Within BEEF-vdW, Mg3ZrIr4 (space group P4/mmm) (on the lattice of Mg3TaIr4) is found to have a computed band gap of 0.0 eV.

TiRhAs (space group F$\bar{4}$3m) (+2% uniaxial strain along [111], other dimensions held) was studied in r²SCAN, where its energy relative to the unstrained cell equals 5.139 meV/atom and its uniaxial stress, positive in tension equals 5.198 GPa.

Within HSE06, YTiN (space group P4/nmm) is found to have a formation energy of -1.2 eV per atom.

Within PBEsol, NaNbO2 (space group R3m) is found to have a formation energy of -2.3 eV per atom.

rock-salt PbTe (space group Fm-3m) (+0.75% uniaxial strain along [110]) was studied in PBEsol, where its energy relative to the unstrained cell equals 0.281 meV/atom and its uniaxial stress, positive in tension equals 0.360 GPa.

BeCdSeTe (space group I2$_1$2$_1$2$_1$) was studied in PET-OMAD-S (machine-learned potential), where its formation energy equals -0.5 eV per atom.

Sr$_3$BaS$_4$ (space group Pm$\bar{3}$m) was studied in mBEEF, where its hole mass (harmonic mean over directions) equals 0.663 m_e.

Within PBEsol, YPt (space group P63/mmc) is found to have a formation energy of -1.2 eV per atom. Experimentally, YPt (phase not stated) has a formation enthalpy of -208 kJ/mol (298 K, high temperature calorimetry).